Simulation summary

Q: What does B2GP-PLYP-D3(BJ)//ωB97X-D3(BJ) give for the gas-phase dissociative ionization e⁻ + MoMe(CO)2 → Mo(CO)2 + CH3⁺ + 2 e⁻ (remark: not checked against measurements; a ground state's spin is unsure)?
A: The thermodynamic threshold (T = 0 K) is 12.34 eV.

Task: estimate the DFT-r2SCAN result for an O atom (of a hydroxyl; neighbours In at 2.08 Å (which has 6 O), In at 2.16 Å (5 O); H at 0.981 Å; 0.98 Å from the defect) at interstitial H (charge -1; as a hydroxyl; nearest metals Ga at 2.4 Å, Ga at 2.4 Å, In at 2.6 Å, In at 2.7 Å and In at 2.9 Å) in amorphous InGaZnO₄ cooled from the melt at 3 K/ps (remark: not checked against measurements; a learned potential made the glass; metals trap two of the electrons, and in HSE06 such forms are almost never as stable as charge +1; without the cell's charged background, about 0.2 eV higher per unit of positive charge; with the core hole its sign may differ).
Answer: O 1s binding energy shift in the initial-state approximation, relative to the O mean in the pristine film 0.33 eV and O 1s binding energy shift in the initial-state approximation, relative to the same atom without the defect 1.04 eV

Q: What does r2SCAN+rVV10 give for the reaction OH* + PhCOOH → C7H5O2* + H2O (PhCOOH = benzoic acid) on amorphous SiO2 with 4.1 OH per nm² (1.45 nm² cell) (remark: not checked against measurements; one patch of a glass that a learned potential made; the slab has a lower form)?
A: The reaction energy before product desorption, relative to the separated reactants is -0.87 eV, the overall reaction energy, separated reactants to separated products is -0.18 eV and the desorption energy of the gaseous by-product is 0.69 eV.

Q: What does r2SCAN-D4//ωB97X-D3(BJ) give for the gas-phase electron-impact dissociative ionization C₃F₆ + e⁻ → F⁺ + CF₂CFCF₂ + 2e⁻ (parent molecule: hexafluoropropene)?
A: The thermodynamic threshold (T = 0 K) is 22.34 eV.

Task: estimate the r2SCAN on r2SCAN+rVV10 geometries result for a surface Mo atom (bonded to H and 10 Mo, and to C and Al of the adsorbate; 0.1 Å above the adsorbate-free surface's top heavy atom) beside reacted AlEt3 (split into C4H10Al (on Mo) and C2H5 (on Mo)) on clean Mo(110) surface (adsorbed at an areal density of 0.89/nm²) (remark: other products may be lower).
Answer: ground-state Bader charge of Mo 0.12 e and final-state Bader charge of Mo, including the core-hole charge -0.35 e

Q: What does DFT (LDA) give for Zr-alloyed polar Pca2₁ HfO₂ with Zr on 25% of cation sites (all stresses relaxed to zero, one SQS model Hf₂₄Zr₈O₆₄, homogeneous (not domain-wall) switching with polar and spacer layers swapped) (remark: not checked against measurements)?
A: The relative energy of the reversed state (initial state = 0, dopants not redistributed) is 0.1 meV per formula unit and the spontaneous polarisation along c, taken as half the switched charge is 56.8 μC cm⁻².

Task: estimate the r2SCAN+rVV10 result for a free-standing (100) slab of antipolar orthorhombic (Pbca) HfO₂ with 4 cation layers (indices in the a, b, c = 10.0, 5.2, 5.0 Å setting, adsorbate-free) (remark: this method missed its lab check; it may have no barrier to the lower form; only metastable).
Answer: Δd_1,2/d_bulk (cation layers counted from the surface, average of both surfaces) -2.4 % and Δd_2,3/d_bulk (cation layers counted from the surface, average of both surfaces) 0.4 %

Task: estimate the DFT-PBEsol result for a 3-atom Ti cluster on CH₃-terminated Si(111), with one CH₃ per top-layer Si atom (lowest-lying isomer found, unreacted with the support) (remark: the same calculation in r2SCAN+rVV10 missed its lab check; rests on an intact structure that is metastable against reacting with the surface).
Answer: excess energy per atom relative to the bulk metal 3.28 eV and E_bind per atom, free-atom reference (positive = stable) 2.54 eV

Q: What does LC-ωPBE-D3(BJ)/SMD//B3LYP-D4 give for F⁻-induced Si–N bond scission in Si(OH)₃-NH₂ (a cluster representing silicon nitride) in water (1 M etchant, 4 more waters treated explicitly, associative channel, distinct from the lowest-lying path found) (remark: this method missed its lab check; ωB97M-V's Si-N barriers are far below those from measured etch rates)?
A: The free energy of activation ΔG_act (25 °C, max. rise from reactants or any prior minimum) is 50.4 kJ mol⁻¹.

Q: What does PBEsol + Landauer transport give for W_Ru substitution at the Σ3 (112)[11̄0] STGB in CsCl-type RuAl (solute coverage 2.29 atoms/nm²) (remark: the same calculation in r2SCAN missed its lab check on pure metals' clean boundaries; may not be converged)?
A: The ΔRA relative to the clean boundary is 0.351 fΩ m², the RA is 0.974 fΩ m², the mean probability of electron backscattering at the interface is 57.1 % and the Landauer conductance per unit cross-sectional area is 0.5865 ×10¹⁵ S/m².

Task: estimate the DFT-r2SCAN result for B at the Σ7 (321)[-111] symmetric tilt grain boundary in fcc Ir (interstitial, 1.21 solute atoms per nm²).
Answer: closest B-Ir approach 2.17 Å, B solute Bader net charge 0.28 e and solute-induced expansion normal to the boundary (relative to the clean boundary) 0.04 Å

Task: estimate the HISS result for the Cl_O defect in a-In-Ga-Zn-O with a cation ratio of In:Ga:Zn = 1:3:6 (Fermi level at the conduction-band minimum, relative to ½Cl₂ and ½O₂) (remark: a learned potential made the glass; not checked against measurements).
Answer: σ of the defect formation energy E^f over all sampled sites for q = +1 0.83 eV

Task: estimate the harmonic transition-state theory on r2SCAN+rVV10//rev-vdW-DF2 result for the surface reaction CH₃N(C)CH₂CN(CH₂)CH₃* + O* ⟶ CH₃N(C)CH₂CN(CH)CH₃* + OH* on the Ni(111) slab (remark: the same calculation in rev-vdW-DF2 missed its lab check on barriers).
Answer: log10 k_fwd (s⁻¹ per site, unit coverages) at 200 °C 3.3, log10 k_fwd (s⁻¹ per site, unit coverages) at 300 °C 5.1, log10 k_fwd (s⁻¹ per site, unit coverages) at 400 °C 6.4 and log10 of the reverse rate coefficient in s⁻¹ per surface site at 300 °C, for unit coverages of the reacting species 3.6

Task: estimate the ωB97M-V/SMD//B3LYP-D4 result for the second intermediate species formed as HF splits the silicon–oxygen bond of SiF₃-OSi(OH)F₂ (a cluster mimicking SiO₂) in aqueous solution (3 further explicit waters, etchant at 1 mol/L, associative path; at this point: adduct).
Answer: Wiberg bond order (WBO) of the silicon–oxygen bond to the leaving group 0.54, q_IAO(central Si) 1.99 e and leaving O atom charge (IAO) -1.03 e

Q: What does r2SCAN+rVV10 give for monoclinic (P21/c) HfO2 with Y on 6.25% of the cation sites and compensating vacancies on 1.56% of the O sites (clamped to the polar phase's (001) plane at -2% biaxial strain, in its own lowest orientation, one quasi-random Hf30Y2O63 cell)?
A: The β is 97.9 deg, the crystal volume per cation-sublattice site is 33.57 Å^3 and the mean in-plane stress (tensile positive) is -9.9 GPa.

Q: What does ωB97M-V/SMD//B3LYP-D4 with 12 explicit outer waters give for [In(C₆H₅O₇)(H₂O)₄] in water (capped octahedral, singlet, ligand bound by 1 alcohol O and 2 carboxyl O, protonated at carboxyl O; ligand, in any protonation state: citrate)?
A: The total intrinsic atomic orbital (IAO) charge on the outer waters is 0.16 e.

Task: estimate the DFT-r2SCAN result for B trapped at a vacancy in Cu [Fm-3m] (B next to 12 Cu) (remark: rough, from a coarse k-mesh).
Answer: Ω_rel -5.2 Å^3

Task: estimate the DFT-PBEsol result for F at the Mo(001)/TiN(001) coincidence interface (one solute atom per 0.79 nm², with TiN strained -0.7% and -0.7% to fit a 8:9 surface-cell match at 45° rotation) (remark: not checked against measurements; an idealized interface, with no sites tried inside the TiN).
Answer: energy change on moving the solute from a substitutional site in bulk Mo to the most stable segregation site -3.68 eV

Task: estimate the rev-vdW-DF2 result for Ru(0001) slab with adsorbed atomic O (remark: this method missed its lab check).
Answer: E_f (vs. H₂O(g), H₂(g)) -0.63 eV

Task: estimate the HSE06 on r2SCAN geometries result for an O atom (bonded to 1 In, 1 Ga and 1 Zn; 3.11 Å from the defect) at an O vacancy (charge 0; the missing O was bonded to 2 In and 2 Zn; nearest metals Zn at 1.7 Å, In at 2.2 Å, In at 2.6 Å, Zn at 3.0 Å and Ga at 3.1 Å) in amorphous multicomponent oxide with In, Ga and Zn cations in a mole ratio of 1:1:2 (remark: such values missed their lab check; a learned potential made the glass).
Answer: NQCC C_Q for ¹⁷O 4.00 MHz

Task: estimate the PBE0-D3(BJ)//ωB97X-D3(BJ) result for the capture of a free electron by vapor-phase MgI(OH) with dissociation to MgI⁻ + OH (remark: not checked against measurements).
Answer: thermodynamic threshold (T = 0 K) 2.66 eV

Task: estimate the optB88-vdW//rev-vdW-DF2 result for the reaction Sc(CH3NC(CH3)NCH2)(Me-amd)2* → Sc(Me-amd)2* + CH3NC(CH3)NCH2* on Sc/Si-terminated ScSi(010) (axes c < a < b) (Me-amd: N,N'-dimethylacetamidinate) (remark: this method puts whole depositions too far uphill; the program warned about an electronic state).
Answer: reaction energy E_rxn, non-interacting separate adsorbates -0.34 eV

Q: What does DFT-r2SCAN give for F at the coincidence interface of Ru(0001) with Ti-terminated TiN(111) (one solute atom per 1.01 nm², matched at 16:13 surface cells, rotated by 13.9°, TiN strained by 0.3% and 0.3%) (remark: this method missed its lab check; an idealized interface, with no sites tried inside the TiN; the conductor would break within itself first)?
A: The solute-induced change in the work of separation per solute atom in the Rice-Wang model, solute on the Ru side after fracture (negative = embrittling) is -1.48 eV and the change in work of separation per unit area (solute on the Ru fracture surface) is -0.23 J/m2.

Task: estimate the HSE06 on r2SCAN geometries result for a Ga atom (bonded to 4 O; to 5 O without the defect; 2.45 Å from the defect) at an O vacancy holding one H (charge -1; as H on metal; the missing O was bonded to 3 Ga; nearest metals Ga at 1.6 Å, Ga at 1.9 Å, Ga at 2.4 Å, Ga at 3.2 Å and Ga at 3.5 Å) in amorphous Ga₂O₃ (a-Ga₂O₃) (remark: such values missed their lab check; a learned potential made the glass; metals trap two of the electrons, and in HSE06 such forms are almost never as stable as charge +1).
Answer: C_Q(⁷¹Ga) 28.3 MHz

Task: estimate the ωB97M-V//ωB97X-D3(BJ) result for the gas-phase dissociative ionization e⁻ + WCp2H2 → WCp2H + H⁺ + 2 e⁻ (remark: not checked against measurements).
Answer: thermodynamic threshold (T = 0 K) 16.52 eV

Task: estimate the DFT (LDA) result for Mn-substituted polar orthorhombic HfO₂ with Mn on 6.25% of cation sites and 3.12% of the O sites vacant to compensate it (fully relaxed, single Hf₃₀Mn₂O₆₂ SQS) (remark: not checked against measurements).
Answer: lattice parameter a 5.172 Å, lattice parameter b 4.969 Å and lattice parameter c 5.023 Å

Q: What does DFT-r2SCAN give for an O atom (bonded to 3 In and 1 Zn; 3.14 Å from the defect) at an O vacancy (charge +2; the missing O was bonded to 4 In and 1 Zn; nearest metals Zn at 2.2 Å, In at 2.5 Å, In at 2.6 Å, In at 2.7 Å and In at 2.8 Å) in amorphous indium-zinc oxide (5:1 In:Zn) (remark: not checked against measurements; a learned potential made the glass; without the cell's charged background, about 0.2 eV higher per unit of positive charge; with the core hole its sign may differ)?
A: The O 1s binding energy shift in the initial-state approximation, relative to the O mean in the pristine film is 0.13 eV and the O 1s binding energy shift in the initial-state approximation, relative to the same atom without the defect is 0.19 eV.

Q: What does r2SCAN+rVV10 with HSE06 band edges give for P on Zn's site in ZnTe [F-43m]?
A: The max. stable charge state q is 1 e and the lower limit of the stable charge states is -3 e.

Task: estimate the DFT-r2SCAN result for Hf on In's site next to interstitial O in bixbyite In2O3 [Ia-3] (charge +1, C1 symmetry, local vibrational mode: the highest of 2, mainly a stretch of O-O) (remark: its lab check passed, but had no case like this).
Answer: harmonic ¹⁶O → ¹⁸O isotope shift for the defect O atom -24.7 1/cm and isotopic shift in harmonic frequency on substituting ¹⁸O for ¹⁶O at a site 1.48 Å from the defect's O -25.6 1/cm

Q: What does optB88-vdW//rev-vdW-DF2 give for CH3C(CH3)NCCH2 adsorbed on Si-terminated CoSi2(111) (remark: the same calculation in rev-vdW-DF2 missed its lab check)?
A: The ΔE_form with CH₄, NH₃ and H₂ gases as the energy reference is 4.64 eV.

Q: What does transition-state theory on r2SCAN+rVV10 (no better than guessing on published processes) give for the initial uptake of SiH4 with no inhibitor on Cl-terminated Si(100)-(2×1) (one Cl per dimer atom) vs. a-SiO₂ (4.1 OH/nm²) (10 Pa precursor partial pressure) (remark: this method missed its lab check on sticking probabilities; first steps on ideal surfaces, not a film's selectivity; one patch of a glass that a learned potential made; the limits are for a further step that takes 1 s or no time; the slab has a lower form; this approach missed its lab check on selectivity)?
A: The lower limit of log₁₀[r_uptake(Cl-terminated Si)/r_uptake(SiO₂)] at 400 °C is -9.7, the lower limit of log₁₀[r_uptake(Cl-terminated Si)/r_uptake(SiO₂)] at 500 °C is -10.1, the lower limit of log₁₀[r_uptake(Cl-terminated Si)/r_uptake(SiO₂)] at 600 °C is -10.5, the high end of the range of log10(rate of uptake on Si with Cl termination / rate on SiO₂) at 400 °C is -2.3, the high end of the range of log10(rate of uptake on Si with Cl termination / rate on SiO₂) at 500 °C is -1.9 and the high end of the range of log10(rate of uptake on Si with Cl termination / rate on SiO₂) at 600 °C is -1.6.

Q: What does r2SCAN + Boltzmann transport with a constant mean free path give for NbPdSi [No. 62] (relaxed using the r2SCAN functional, b the shortest axis and c the longest) (remark: not checked against measurements)?
A: The transverse orbital magnetoresistance ratio averaged over three axes for field times mean free path of 100 T nm is 2.5 %, the transverse orbital magnetoresistance ratio averaged over three axes for field times mean free path of 1000 T nm is 65 %, the three-axis-averaged longitudinal orbital magnetoresistance at Bλ = 100 T·nm is 1.6 % and the three-axis-averaged longitudinal orbital magnetoresistance at Bλ = 1000 T·nm is 29 %.